First-principles data

formula & case & method & remark & result \\
\hline
hydrolysis of the B–F bond in [B(OH)₃–F]⁻ by H2O in aqueous solution & 3 further explicit waters, in pure water, dissociative path & DLPNO-CCSD(T)/CBS//B3LYP-D4 plus ωB97M-V/SMD solvation & this method missed its lab check & Gibbs energy change ΔG for forming the prereaction complex from the separated reactants at 25 °C 10.8 kJ/mol; Gibbs energy of the first transition state relative to the separated reactants (B-F breaks, 25 °C) 40.6 kJ/mol; relative Gibbs free energy of the intermediate at 25 °C (bond broken and not replaced, separated reactants = 0) 9.5 kJ/mol; Gibbs energy at 25 °C of the second transition state, where the boron–oxygen bond forms, referenced to infinitely separated reactants 47.8 kJ/mol; free energy of the product complex with respect to the isolated reactants at 25 °C 41.9 kJ/mol \\
Hf-O bond-breaking step in wet etching of HfO₂ (modeled by the Hf(OH)₃-OHf(OH)₃ cluster) by liquid water & 3 extra explicit H2O, pure water, hydrolysis reaction & PBE0-D3(BJ)/SMD//B3LYP-D4 & this method missed its lab check; includes the metal's uptake of water; the metal may hold too few waters; forms with a further bridge, which can be much lower, were left out & Gibbs energy change ΔG for forming the prereaction complex from the separated reactants at 25 °C -82.5 kJ/mol; ΔG_TS relative to the free reactants for Hf–O bond scission at 25 °C -23.0 kJ/mol; free energy of the product complex with respect to the isolated reactants at 25 °C -47.4 kJ/mol \\